Calculations on gallium substituting for germanium in WGeSi (I4mm, #107) (1-in-9 replacement) with PBE yield a mean density of states in a window of roughly ±0.4 eV centred on E_F of 0.213 states/eV per atom. With r2SCAN, we obtain for phosphorus substituting for nitrogen (site 4 of 4) in TiMoN2 (P3m1, #156) (25% P substitution) a mean density of states in a window of roughly ±0.4 eV centred on E_F of 0.480 states/eV per atom, a spin polarisation in the vicinity of the Fermi level of -1.35 %, a total spin magnetic moment of the cell of 0.663 μB and a largest local spin magnetic moment μ_spin of 0.414 μB. Calculations on Sb substituting for Bi in BaMg2Bi2 (P-3m1) (1 in 12) with PET-OMAD-S (machine-learned potential) yield a substitution energy E_sub of -0.3 eV. With HSE06@PBE, we obtain for monoclinic InGaO3 (1 0 0) (C2/m, #12) (6.5 Å slab) a conduction band minimum below the vacuum level of 4.7 eV. With LDA, we obtain for KWO3 (Pm-3m) a mean density of states in a window of roughly ±0.4 eV centred on E_F of 0.193 states/eV per atom. With PBE+D3(BJ), we obtain for ordered WS1.5Te0.5 (P3m1, #156) a calculated widest gap in the density of states around E_F of 0.517 eV and a calculated energy gap between occupied and unoccupied states of 0.517 eV. With PBEsol, we obtain for Pb2Sn4Se3Te3 (P2/m) a min. optical phonon freq. at Γ (imag. as negative) of 23.40 cm^-1. Calculations on Ti2AlN (11-20) (P63/mmc, #194) (7.5 Å slab) with PET-OMat-S (machine-learned potential) yield a surface energy of 2.2 J/m^2. Calculations on WSnS4 (Imma, #74) with PET-OMAD-S (machine-learned potential) yield a formation energy from the elements of -0.5 eV atom⁻¹. Calculations on ordered CuHg0.5Zn0.5 (1 1 0) (Pmmm, #47) (8.6 Å slab) with PBEsol yield an average nearest-neighbour interatomic distance of 2.572 Å, a film thickness t from the outermost nuclear positions of 6.914 Å and a shortest nearest-neighbor distance of 2.513 Å. With HSE06@PBE, we obtain for strontium chloride (SrCl2) (Pnnm, #58) a calculated E_g of 6.7 eV. Experiment gives SrCl2 (Fm-3m) a band gap of 7.5 eV. Calculations on the (0001) surface of Lu (P63/mmc) (8.0 Å film) with PBEsol yield a workfunction of 3.4 eV. As measured, Lu (hcp, P63/mmc) has a work function of 3.3 eV. Calculations on the (11-20) surface of ilmenite-type ZnGeO3 (R-3) (7.5 Å film) with LDA yield a conduction band minimum below the vacuum level of 5.6 eV. Calculations on ordered K0.5Na0.5Ta0.5Nb0.5O3 (Pmmm, #47) with PBE yield a largest normal-mode wavenumber at the simulation cell's Brillouin-zone center of 867.8 cm^-1. Calculations on BiSbTe3 (P2/m, #10) with PBE+D3(BJ) yield a lattice constant a of 7.509 Å, a b-axis length of 4.325 Å, a lattice parameter c of 10.36 Å and a lattice angle β of the conventional cell of 104.0 deg. Calculations on ordered AlTe0.25Se0.5S0.25 (P3m1, #156) with r2SCAN+rVV10 yield a calculated widest gap in the density of states around E_F of 0.824 eV and a calculated energy gap between occupied and unoccupied states of 0.824 eV. With rigid-ion Morse (force field), we obtain for cobalt metastannate (CoSnO3) (R32, #155) a Hill-averaged shear modulus G_H of 73.81 GPa, a Young's modulus (Voigt–Reuss–Hill average) of 190.8 GPa, an elastic stiffness constant C11 of 253.8 GPa, an elastic stiffness constant C12 of 106.2 GPa, an elastic stiffness constant C13 of 95.50 GPa and an elastic stiffness constant C33 of 276.6 GPa. With HSE06@PBE, we obtain for ordered HfGe1.5Si0.5N4 (R-3m, #166) a calculated E_g of 3.2 eV. With rev-vdW-DF2, we obtain for a neutral interstitial hydrogen atom in ordered In0.5Ga0.5Se (P-3m1, #164) (supercell size: 32 atoms) (remark: doubtful) a total spin magnetic moment of the cell of 0.313 μB and a largest local spin magnetic moment μ_spin of 0.046 μB. Calculations on Sn3GeO8 (I-42m) with r2SCAN yield a formation energy from the elements of -1.7 eV atom⁻¹. With PBE+D3(BJ), we obtain for Bi substituting for Te in HfTe2 (P-3m1) (under -2% of biaxial strain in the (0001) plane, 1 in 18) a lattice constant a of 3.811 Å, a lattice parameter c of 6.649 Å, a ⟨d_NN⟩ (dopant site, 3-fold coordination) of 2.989 Å and a ΔV_atom/V_atom of 0.070 %. Calculations on a neutral silver-on-indium antisite in L12 Ag3In (Pm-3m, #221) (supercell of 32 atoms, under indium-rich conditions) with LDA yield a defect formation enthalpy ΔH_f of 0.2 eV. Calculations on a neutral indium-on-aluminum antisite in ordered In0.5Ga0.25Al0.25P (I-4, #82) (32-atom supercell, referenced to the pure elements) with MACE-MPA-0+D3(BJ) (machine-learned potential) yield a defect formation enthalpy ΔH_f of 1.0 eV. Calculations on sulfur substituting for arsenic in Ga3NPAs (Cm, #8) (16.7% S substitution) with PBE yield a mean density of states in a window of roughly ±0.4 eV centred on E_F of 0.081 states/eV per atom.